First-principles data

GGA-PBEsol predicts that LaCuAl3 (I4mm) has a volume of 19.2 Å3/atom.
PET-OMAD-S (machine-learned potential) gives Pb$_{3}$Sn$_{2}$S$_{4}$Se (No. 160) ((0001) in-plane biaxial strain of +0.8%) a volume of 25.5 Å3/atom.